First-principles data

| Crystal | Symmetry | Theory | Formation energy [eV/atom] | experiment |
|---|---|---|---|---|
| α-BaZn2As2 | Pnma | DFT (r2SCAN) | -0.84 | - |
| NiTc<sub>3</sub>O<sub>8</sub> (nickel technetium oxide) | R-3m, #166 | r²SCAN+U+rVV10 | -1.37 | - |
| γ-Ge3N4 | Fd-3m | hybrid DFT (HSE06) | 0.03 | Ge3N4 (phase not stated): formation enthalpy -68.2 kJ/mol, or -0.101 eV/atom (298 K) |
| Na2TeO4 | Pbcn | DFT (r2SCAN) | -1.55 | Na2TeO4 (phase not stated): formation enthalpy -313 kcal/mol, or -1.94 eV/atom (298 K) |
| α-BaP<sub>2</sub>Zn<sub>2</sub> | - | r²SCAN+rVV10 | -0.85 | - |
| ZnIn<sub>2</sub>SnAs<sub>4</sub> (zinc indium tin arsenide) | I-42m, #121 | DFT (r2SCAN) | -0.32 | - |
| Ba<sub>4</sub>LaO<sub>5</sub> (barium lanthanum oxide) | I4, #79 | DFT (r2SCAN) | -2.83 | - |
| ZnTa2B | P6_3/mmc, no. 194 | DFT (r2SCAN) | -0.30 | - |
| K<sub>3</sub>Cu<sub>3</sub>As<sub>2</sub> (potassium copper arsenide) | R-3m, #166 | r²SCAN+rVV10 | -0.38 | - |
| Tl2CdSnTe4 | I-42m | r²SCAN+rVV10 | -0.38 | - |
| TmZr2Pd9 | P4/mmm | DFT (r2SCAN) | -0.91 | - |
| BaO<sub>6</sub>SiTe | P312, #149 | DFT (r2SCAN) | -2.29 | - |
| PdIn31Sb32 | P-43m | r²SCAN+rVV10 | -0.18 | - |
| YGaS<sub>3</sub> (yttrium gallium sulfide) | Ama2, #40 | r²SCAN+rVV10 | -1.56 | - |
| zirconium tritelluride | P2<sub>1</sub>/m, #11 | optB86b-vdW | -0.72 | - |
| LiMg3Ga8 | P3m1 | DFT (r2SCAN) | -0.08 | - |